DFT results

Calculations on ZnNbVO6 [Cm] with r2SCAN, of the electrons alone yield a birefringence of 0.237 and a refractive index of 2.255. With r2SCAN, of the electrons alone, at long wavelengths, we obtain for germanium selenide [Cmcm] a birefringence of 2.797 and a refractive index of 5.170. Experiment gives GeSe (Pnma) a refractive index of 4.25 (at 589 nm). Calculations on TlGaF4 [C2/c] with HSE06, of the electrons alone, at long wavelengths yield a birefringence of 0.061 and a refractive index of 1.638. With HSE06, of the electrons alone, at long wavelengths, we obtain for Rb3YF6 [I4/mmm] a birefringence of 0.027 and a refractive index of 1.345. With r2SCAN, of the electrons alone, we obtain for KSm2Sb3Se8 [Pnma] a birefringence of 1.070 and a refractive index of 3.637. With r2SCAN, of the electrons alone, at long wavelengths, we obtain for KNa2PO4 [P2_1/m] a birefringence of 0.015 and a refractive index of 1.519. With r2SCAN, of the electrons alone, we obtain for SbI3 [C2/m] a birefringence of 0.519 and a refractive index of 2.476. As measured, SbI3 (R-3) has a size of the birefringence of 0.46 (single crystal, at 700 nm, 295 K, uniaxial negative) and a refractive index of 2.78 (at 589 nm, 298 K). With r2SCAN, of the electrons alone, at long wavelengths, we obtain for RuPdP4 [P2_1] a birefringence of 0.109 and a refractive index of 4.955. Calculations on Na3BF6 [Fm-3m] with r2SCAN, of the electrons alone, at long wavelengths yield a birefringence of 0.000 and a refractive index of 1.392. Calculations on Ta2O3(C2O4)2 [Cmmm] with r2SCAN, of the electrons alone yield a birefringence of 0.193 and a refractive index of 1.794. Calculations on PbMgF6 [R-3] with r2SCAN, of the electrons alone, at long wavelengths yield a birefringence of 0.007 and a refractive index of 1.536. With r2SCAN, of the electrons alone, we obtain for cinnabar-type mercury selenide a birefringence of 0.382 and a refractive index of 3.181. In experiments on HgSe (F-43m), the refractive index is 3.46 (at 589 nm). Calculations on TlGeSbTe3 [P3m1] with r2SCAN, of the electrons alone, at long wavelengths yield a birefringence of 0.544 and a refractive index of 6.050. Calculations on Hg2P2Se6 [P-1] with r2SCAN, of the electrons alone, at long wavelengths yield a birefringence of 0.760 and a refractive index of 2.740. Calculations on Tl2HgSiTe4 [I-42m] with r2SCAN, of the electrons alone, at long wavelengths yield a birefringence of 0.183 and a refractive index of 3.480. Calculations on K2SnI6 [I4/m] with r2SCAN, of the electrons alone, at long wavelengths yield a birefringence of 0.242 and a refractive index of 2.247. With r2SCAN, of the electrons alone, at long wavelengths, we obtain for potassium germanium bromide [R3c] a birefringence of 0.024 and a refractive index of 2.053. Calculations on rubidium tribromide [P2/m] with r2SCAN, of the electrons alone, at long wavelengths yield a birefringence of 2.578 and a refractive index of 2.647. Calculations on cubic sodium magnesium fluoride with r2SCAN, of the electrons alone, at long wavelengths yield a birefringence of 0.000 and a refractive index of 1.369. As measured, NaMgF3 (neighborite, Pnma) has a size of the birefringence of 0.003 (at 589 nm) and a refractive index of 1.364 (at 589 nm, mean, nearly isotropic). Calculations on calcium metaborate [C2] with r2SCAN, of the electrons alone yield a birefringence of 0.147 and a refractive index of 1.661. With r2SCAN, of the electrons alone, at long wavelengths, we obtain for ordered K0.5Li0.5BeF3 [P1] a birefringence of 0.006 and a refractive index of 1.350. Calculations on KZnAs [P6_3/mmc] with r2SCAN, of the electrons alone, at long wavelengths yield a birefringence of 1.158. Calculations on Cs2GeSe4 [C2/m] with r2SCAN, of the electrons alone, at long wavelengths yield a birefringence of 0.186 and a refractive index of 2.064. With r2SCAN, of the electrons alone, at long wavelengths, we obtain for α-sodium antimony disulfide a birefringence of 0.538 and a refractive index of 2.710.